Within r²SCAN+rVV10, a (100)-oriented surface of La₄CoTe₂ (I4/mmm) (4.8 Å film) is found to have a work function of 2.9 eV.
A sheet of HfTi2Te6 was studied in r²SCAN+D3(BJ), where its work function equals 5.0 eV.
In substituting for Ga in La2Ni2Ga (C2/c) (1 in 6) was studied in DFT-HSE06, where its density of states within about 0.4 eV of the Fermi level equals 0.528 states/eV per atom.
Within DFT-PBEsol, a neutral Hf-site vacancy in HfTaFe₄ (F4̄3m) (24-atom cell) (remark: doubtful) is found to have a net spin moment of the cell of 22.3 μB.
A (001)-oriented surface of Nb₆Mo₅Al (Immm) (20.3 Å film) was studied in r²SCAN+SOC (remark: doubtful: it includes the strain energy of another functional's geometry), where its surface energy equals 2.8 J/m2.
Within DFT (LDA), InSnBi (F4̄3m) is found to have a density of states within about 0.2 eV of the Fermi level of 0.341 states/eV per atom and a mean Fermi velocity of 6.547 10⁵ m/s.
Ca₂In₃ (Fdd2) was studied in DFT-PBEsol, where its elastic Debye temperature equals 235.4 K.
A W-for-Ta substitution (16-fold site) in Ta₃Nb₃Co₇ (R3m) (1 in 12) was studied in r²SCAN+SOC, where its density of states within about 0.4 eV of the Fermi level equals 1.139 states/eV per atom.